formula; symmetry; system; method; remark; ¹⁷O principal hyperfine coupling constant (smallest in magnitude) [MHz]; principal component of A(¹⁷O) with the second-largest magnitude [MHz]; ¹⁷O principal hyperfine coupling constant (largest in magnitude) [MHz]; core spin-polarisation contribution to A_iso(¹⁷O) [MHz]
rutile GeO2; -; H interstitial complexed with a substitutional As impurity at the Ge site, charge +1, spin 1/2, about C1 symmetry, nucleus: O with 2 Ge at 1.87 to 1.92 Å and 1 As at 1.95 Å, 1.95 Å from the atom with the most spin; HSE; this charge is never the stable one; -92.3; -92.9; -153; 15.2
α-Al2O3; R-3c; Se on O's site, charge +1, spin 1/2, about C2 symmetry, nucleus: O with 4 Al at 1.89 to 2.05 Å, 2.72 Å from the atom with the most spin, mean of 2 alike; HSE; this charge is never the stable one; -20.5; -20.6; -59.8; 10.5
cubic Y2O3; Ia-3, No. 206; substitutional Si impurity at the Y site complexed with a substitutional N impurity at the O site, charge +3, spin 1/2, on the Y site with 6 O at a mean 2.28 Å, about C1 symmetry, nucleus: O with 3 Y at 2.17 to 2.19 Å, 2.99 Å from the atom with the most spin; HSE; -; -2.29; -2.36; -14.7; 3.28
HfZrO4; Pc; Ag on Hf's site, polar orthorhombic phase, Hf and Zr in alternate (001) planes, charge 0, spin 1/2, about C1 symmetry, nucleus: O with 1 Ag at 2.06 Å, 2 Zr at 2.15 to 2.31 Å and 1 Hf at 2.19 Å, 2.64 Å from the atom with the most spin; HSE; -; -1.37; -1.65; -10.5; 2.30
zircon (ZrSiO4); -; substitutional P impurity at the Si site, charge 0, spin 1/2, about Cs symmetry, nucleus: O with 1 P at 1.52 Å and 2 Zr at 2.28 to 2.31 Å, 2.28 Å from the atom with the most spin; HSE; this charge is never the stable one; 5.50; 7.30; 8.19; -0.01
m-HfO2; -; substitutional Ti impurity at the Hf site complexed with a substitutional C impurity at the O site, charge -1, spin 1/2, on the O site with 4 Hf at a mean 2.20 Å, about C1 symmetry, nucleus: O with 3 Hf at 2.09 to 2.22 Å and 1 Ti at 2.36 Å, 2.64 Å from the atom with the most spin; HSE; this charge is never the stable one; -11.0; -11.1; -22.8; 2.89
MgO; Fm-3m; Mn on Mg's site, charge +1, spin 2, about D4h symmetry, nucleus: O with 5 Mg at 2.08 to 2.10 Å and 1 Mn at 2.16 Å, 2.16 Å from the atom with the most spin, mean of 2 alike; HSE; -; -10.9; -10.9; -18.5; 2.46
monoclinic ZrO2; P2_1/c, No. 14; interstitial O complexed with a substitutional Nb impurity at the Zr site, charge -2, spin 1/2, about C1 symmetry, nucleus: O with 1 Nb at 2.09 Å, 2 Zr at 2.09 to 2.17 Å and 2 O at 2.32 to 2.37 Å, part of the defect, 2.09 Å from the atom with the most spin; HSE; -; 2.03; 5.51; -11.1; 1.66
hafnon (HfSiO4); -; substitutional Ti impurity at the Hf site complexed with a substitutional Al impurity at the Si site, charge +1, spin 1, about C1 symmetry, nucleus: O with 1 Si at 1.65 Å, 1 Hf at 2.18 Å and 1 Ti at 2.29 Å, 4.03 Å from the atom with the most spin; HSE; -; -5.92; -7.12; -86.8; 22.6
rutile TiO2; P42/mnm; Os on Ti's site, charge 0, spin 1, about D2h symmetry, nucleus: O with 1 Os at 1.95 Å and 2 Ti at 2.00 Å, 1.95 Å from the atom with the most spin, mean of 2 alike; HSE; -; -1.58; -7.03; 8.47; 5.75
β-Ga2O3; C2/m; Li on Ga's site, charge 0, spin 1, on the Ga site with 4 O at a mean 1.84 Å, about C1 symmetry, nucleus: O with 1 Li at 1.97 Å and 2 Ga at 2.02 Å, with the most spin; HSE; -; 42.1; 43.6; -158; 57.6
ZnO; -; substitutional Re impurity at the Zn site, charge +3, spin 1, about C3v symmetry, nucleus: O with 4 Zn at 1.93 to 1.99 Å, 3.99 Å from the atom with the most spin, mean of 6 alike; HSE; -; -0.91; -0.99; -1.89; 0.15
InGaZnO4; P2/m; interstitial N, Ga and Zn ordered in rows, charge 0, spin 1/2, about Cs symmetry, nucleus: O with 1 Zn at 1.99 Å and 3 In at 2.13 to 2.18 Å, 3.84 Å from the atom with the most spin, mean of 2 alike; HSE; -; -2.67; -2.73; -6.84; 0.98
hexagonal La2O3; -; interstitial O complexed with a substitutional Ge impurity at the La site, charge +2, spin 1/2, about C1 symmetry, nucleus: O with 4 La at 2.35 to 2.41 Å and 1 O at 2.57 Å, 2.57 Å from the atom with the most spin; HSE; -; -0.35; -0.43; -21.6; 5.84
tetragonal TiSrO3; I4/mcm, No. 140; substitutional Au impurity at the Ti site, charge -2, spin 1/2, about C1 symmetry, nucleus: O with 1 Ti at 1.75 Å, 1 Au at 2.31 Å and 3 Sr at 2.45 to 3.08 Å, 2.31 Å from the atom with the most spin; HSE; "this charge is never the stable one; some of the distortion may be the host's own"; 7.07; 7.94; 8.13; -0.07